Computed values

Crystal	Case	Functional	Remark	Result
elementary step AlF* → Al* + F* on the Al-terminated (110) surface of Al₃Ti	-	harmonic transition-state theory on RPBE//rev-vdW-DF2	-	log₁₀ of the forward rate constant kf (s⁻¹) at 200 °C 4.6; log₁₀ of the forward rate constant kf (s⁻¹) at 300 °C 6.0; log₁₀ of the forward rate constant kf (s⁻¹) at 400 °C 7.0; 300 °C reverse rate constant per site at unit coverages, log10(k/s⁻¹) 9.8; log10 of the reaction probability per gas-surface collision at 300 °C 0.0
Ni/Si-terminated NiSi(111) with F in a subsurface interstitial position	axes b < a < c, 1.3 F atoms/nm², most stable site 2.15 to 4.3 Å deep	rev-vdW-DF2	a host atom moved far off its site	Δz of F from the topmost clean-surface atoms (positive outward) -2.42 Å; distance from the fluorine atom to its nearest silicon neighbor 1.78 Å; F Bader charge -0.98 e
clean W(110) surface	reaction [C4H10O3P]* + MoCl5 → Cl* + [C4H10O3P]MoCl4* at a full inhibitor layer of butylphosphonic acid (bound by BuPO3H2 → PC4H10O3* + ½ H2; 5.4 per nm²), less one molecule per cell,, 1.48 nm² surface unit cell, gas-phase pressure of 10 Pa	transition-state theory on r2SCAN+rVV10	not checked against measurements; from a constrained structure, not a true saddle; the adsorbed precursor is ionized, so this holds only at about one per cell; the product can fall back, so it assumes a further step that takes 1 s; the reference layer relaxed to a lower form; the top may be a constrained point on the way into the layer; with estimated vibrations	log10 of the net rate per site in s⁻¹ at 250 °C, ignoring competing reactions 4.1; log10 of the net rate per site in s⁻¹ at 400 °C, ignoring competing reactions 3.3; log10 of the net rate per site in s⁻¹ at 550 °C, ignoring competing reactions 2.4
clean Co(0001) vs. amorphous HfO₂ with 6.7 OH/nm²	initial uptake of tetrakis(dimethylamido)hafnium after the inhibitor (dimethylamino)trimethylsilane (100 Pa; a layer with a one-molecule gap in each cell wherever it stays), at 10 Pa precursor	transition-state theory on rev-vdW-DF2//r2SCAN+rVV10 (no better than guessing on published processes)	this method missed its lab check on sticking probabilities; first steps on ideal surfaces, not a film's selectivity; one patch of a glass that a learned potential made; the limits are for a further step that takes 1 s or no time; this approach missed its lab check on selectivity; uptake on Co(0001) may be too high; uptake on HfO2 is rough	lower limit of log10 r_uptake(Co(0001)) − log10 r_uptake(HfO₂) at 150 °C -2.1; upper limit of log10 of the uptake rate on Co(0001) over that on HfO₂ at 150 °C 3.1